Simulation summary

r2SCAN+rVV10 run on Zr2Ta2WC5 in Cm, neutral Zr vacancy (site 2 of 2), 30-atom cell, from the pure elements finished: defect formation enthalpy ΔH_f = 6.21 eV
r²SCAN run on monoclinic Rb2Ba3Cu2Sb2S10 in C2/m, Sb(S)× (next to 1 Cu and 1 S), 38-atom cell, chemical potentials of the pure elements finished: defect formation enthalpy ΔH_f = 1.80 eV
rVV10 run on monoclinic Hf3ZrS2Se6 in Cm, Va(Se)× (site 1 of 4), 36-atom cell, chemical potentials of the pure elements (remark: doubtful: it relaxed to a cell whose proportions differ from the given one's by over 8%) finished: defect formation enthalpy ΔH_f = 3.04 eV
BEEF-vdW run on rhombohedral Mg2GeO4 in R-3, Va(Mg)× (site 1 of 2), 42-atom cell, chemical potentials of the pure elements (remark: doubtful: it includes the strain energy of another functional's geometry) finished: defect formation enthalpy ΔH_f = 9.34 eV
MACE-MPA-0 (machine-learned potential) run on orthorhombic Ba4Zn3Ge in Pmm2, Zn(Ge)×, 32-atom cell, chemical potentials of the pure elements (remark: doubtful: it relaxed to a cell whose proportions differ from the given one's by over 8%) finished: defect formation enthalpy ΔH_f = 0.94 eV
HSE run on tetragonal ScPtAu in I4mm, Au(Sc)×, 27-atom cell, chemical potentials of the pure elements (remark: doubtful: it includes the strain energy of another functional's geometry) finished: defect formation enthalpy ΔH_f = 3.03 eV
r2SCAN+rVV10 run on monoclinic Ca5Al4 in C2/m, Va(Ca)× (7-fold site), 36-site supercell, μ_Al at the Al-rich limit (remark: doubtful: it includes the strain energy of another functional's geometry) finished: defect formation enthalpy ΔH_f = 2.23 eV
r2SCAN+rVV10 run on orthorhombic W3ReS4Se4 in Pmm2, Va(S)× (next to 1 Re and 2 W), 24-atom cell, chemical potentials of the pure elements finished: defect formation enthalpy ΔH_f = 2.71 eV
SG4 run on tetragonal Sr4PtAg in P4/mmm, Va(Sr)×, 24-atom cell, chemical potentials of the pure elements (remark: doubtful: it includes the strain energy of another functional's geometry) finished: defect formation enthalpy ΔH_f = 0.92 eV
HSE run on tetragonal LaRhSn5 in P4/mmm, Rh(La)×, 28-atom cell, chemical potentials of the pure elements (remark: doubtful: it includes the strain energy of another functional's geometry) finished: defect formation enthalpy ΔH_f = 2.05 eV
PET-OMat-S (machine-learned potential) run on tetragonal Ca2Ag3AlSn4 in P-4m2, Va(Ag)× (5-fold site), 30-atom cell, chemical potentials of the pure elements finished: defect formation enthalpy ΔH_f = 0.28 eV
GGA-PBEsol run on orthorhombic Au12AgIn3 in Amm2, Va(In)× (site 2 of 2), 32-atom cell, chemical potentials of the pure elements finished: defect formation enthalpy ΔH_f = 1.29 eV
GGA-PBEsol run on B5N3P2 in R3m, neutral N vacancy (site 3 of 3), 40-atom cell, from the pure elements finished: defect formation enthalpy ΔH_f = 3.18 eV
HSE06+D3(BJ) run on orthorhombic NaH3O2 in Pbca, Va(H)× (site 3 of 3), 48-atom cell, chemical potentials of the pure elements (remark: doubtful: it includes the strain energy of another functional's geometry) finished: defect formation enthalpy ΔH_f = 3.34 eV
r²SCAN run on zinc-blende BePo in F-43m, Po(i)×, 32-site supercell, μ_Po at the Po-rich limit finished: defect formation enthalpy ΔH_f = 6.72 eV
GGA-PBEsol run on orthorhombic IrCo6Pt in Pmmm, Va(Pt)×, 32-atom cell, chemical potentials of the pure elements finished: defect formation enthalpy ΔH_f = 1.93 eV